When a surface O atom (bonded to H and Si, and to Hf of the adsorbate; level with the adsorbate-free surface's top heavy atom) beside the adsorbed product of the step O-Hf(NEtMe)3* + MeOH → O-Hf(NEtMe)2(OMe)* + HNEtMe (earlier: Hf(NEtMe)4 binds at O-H and loses NEtMe as HNEtMe) on α-cristobalite SiO2(101) with 4.9 single silanols per nm² (coverage 0.61 per nm²) is calculated with PBEsol ΔSCF on r2SCAN+rVV10 geometries (remark: its lab check passed, but had no case like this; the product may have lower forms), the core-level O 1s binding energy (from the vacuum level of the adsorbate-free surface, calibrated to one measured line) is 538.76 eV and the core-level O 1s binding-energy shift (relative to the substrate's own line) is 0.81 eV.

We ran PBEsol on LuAuIn (P-62m) (r2SCAN structure) and found that its ballistic conductance per area (across the (0001) plane) is 0.500 ×10¹⁵ S/m², its ballistic conductance per area (across the (10-10) plane) is 0.156 ×10¹⁵ S/m², its ballistic conductance per area (across the (11-20) plane) is 0.152 ×10¹⁵ S/m² and its ballistic conductance per area (across the (10-11) plane) is 0.459 ×10¹⁵ S/m².

When a C(N)-B(Si) pair in beta-Si₃N₄ (P6₃/m) (0 charge state, on the 3-fold coordinated N site (N–Si = 1.73 Å)) is calculated with r²SCAN (remark: such values missed their lab check), the initial-state N 1s binding-energy shift from the perfect crystal (one atom 1.9 Å from the defect's centre) is -0.52 eV, the initial-state N 1s binding-energy shift from the perfect crystal (one atom 2.0 Å from the defect's centre) is -0.54 eV, the initial-state N 1s binding-energy shift from the perfect crystal (one atom 2.2 Å from the defect's centre) is -0.31 eV, the initial-state N 1s binding-energy shift from the perfect crystal (one atom 2.3 Å from the defect's centre) is 2.42 eV, the initial-state N 1s binding-energy shift from the perfect crystal (one atom 3.0 Å from the defect's centre) is -0.22 eV and the initial-state N 1s binding-energy shift from the perfect crystal (one atom 3.2 Å from the defect's centre) is -0.12 eV.

We ran scalar-relativistic MP2 on the isolated neutral F–V diatomic system (lowest-energy state found, classical scattering from the repulsive branch, as a function of c.m. collision energy) (remark: not checked against measurements; less sure, as one determinant describes the pair poorly) and found that its momentum-transfer cross section (at 3000 eV) is 0.260 Å².